DFT results

DFT (PBEsol) gives In substituting for Cd in CdZn3Se4 (P-43m) (1 in 4) a ΔE_sub of 1.14 eV.
DFT (PBE) gives CoPtNi (Imm2) an electronic density of states near the Fermi level (within about 0.2 eV) of 0.987 states/eV per atom, a mean Fermi velocity ⟨vF⟩ of 3.118 10⁵ m/s, a spin polarization around the Fermi energy of -63.32 % and a largest local magnetic moment (spin contribution) of 1.867 Bohr magnetons.
HSE06@PBE predicts that vacancy-ordered double perovskite SnRb2Br6(111) surface (No. 225) (18.4 Å thick) has a theoretical smallest valence-to-conduction band gap at the same k-point of 2.466 eV.
DFT (PBEsol) predicts that monoclinic NbTaCN (No. 6) has an electronic density of states near the Fermi level (within about 0.4 eV) of 0.505 states/eV per atom.
HSE06 hybrid DFT gives Se substituting for Cl in a sheet of CrOCl (25% Se) (remark: doubtful) a VBM depth below vacuum of 6.82 eV.
DFT (PBE) predicts that the (001) surface of Ti (Fm-3m) (16.2 Å film) (remark: doubtful: it includes the strain energy of another functional's geometry) has an E_surf of 1.59 J/m^2. In the lab, Ti (P63/mmc) shows a mean surface energy of 1.7 J/m².
DFT (PBE) predicts that wurtzite GaSb(11-20) surface (4.4 Å thick) has an E_surf of 0.34 J/m^2.
DFT (PBEsol) gives the (100) surface of Ni3Sn2 (Pnma) (14.1 Å film) a theoretical energy gap of 0.00 eV.
DFT (PBEsol) predicts that monoclinic Nb5Te2S2 (No. 12) has a formation energy of -0.73 eV atom⁻¹.
DFT (PBEsol) gives monoclinic ordered Hf0.5Zr0.5O2(100) surface (No. 4) (5.1 Å thick) (remark: doubtful: it includes the strain energy of another functional's geometry) an E_surf of 1.53 J/m^2.
DFT (PBE) predicts that a Fe-for-Pt substitution (Fe_Pt) (next to 4 Co, 4 Ni and 4 Pt) in tetragonal Ni3Pt3CoMn (No. 99) (16.7% Fe doping) has an electronic density of states near the Fermi level (within about 0.4 eV) of 1.037 states/eV per atom, a spin polarization around the Fermi energy of -40.89 %, a M_tot per cell of 18.82 Bohr magnetons and a largest local magnetic moment (spin contribution) of 3.518 Bohr magnetons.
DFT (PBE) gives a two-dimensional structure of In8Se4Te3S (remark: doubtful: the cell and its end members may not have kept one structure) a mixing enthalpy ΔH_mix with respect to In2SeS and In2SeTe in the same 2D structure of -1.414 meV/atom.
DFT (PBEsol) gives a neutral Au vacancy (V_Au) (6-fold site) in hexagonal Au5Sr (No. 191) (36-atom supercell, Au-rich conditions) an E_f of 0.65 eV.
PET-OMat-S (machine-learned potential) predicts that orthorhombic VCuSSe (No. 25) has an incompressibility of 71 GPa.
DFT (PBE) gives orthorhombic Mo4V(010) surface (No. 69) (6.7 Å thick) a vacuum work function of 4.70 eV.
DFT (PBE) predicts that a (10-10)-oriented film of WTa2N3 (thickness t ≈ 9 Å (ordered-cell indices), P substitution at the outermost N sites) has a theoretical energy gap of 0.00 eV.
Stillinger-Weber (force field) predicts that cubic ordered ZnTe0.25Se0.75 (No. 215) has an incompressibility of 72 GPa.
r2SCAN meta-GGA predicts that cubic ZnO (No. 216) has an incompressibility of 150 GPa. In experiments on ZnO (wurtzite, P63mc), the bulk modulus is 144 GPa (Voigt average from measured single-crystal stiffnesses).
DFT (PBEsol) predicts that a neutral O vacancy (V_O) in tetragonal Cu2CaSrO4 (No. 123) (supercell of 32 atoms) has an electronic density of states near the Fermi level (within about 0.4 eV) of 0.180 states/eV per atom.
PET-OMAD-S (machine-learned potential) predicts that zincblende Sn0.5Si0.5 has an atomic volume of 26.9 Å³ per atom.
r2SCAN meta-GGA gives monoclinic TiZrN2Cl2 (No. 10) an effective mass of electrons of 1.23 m_0.
DFT (PBEsol) predicts that neutral S on the Se site (S_Se) in trigonal Sn3S2Se (No. 164) (24-atom supercell, referenced to the pure elements) (remark: doubtful) has an E_f of 0.01 eV.
PBE+D3 predicts that a two-dimensional structure of monoclinic Bi2Sb2Se3Te3 (No. 12) (2L) has a conduction band minimum below the vacuum level of 4.69 eV.
WC gives monoclinic ordered Mg0.8Zn0.2O(100) surface (No. 12) (8.6 Å thick) a VBM depth below vacuum of 4.11 eV.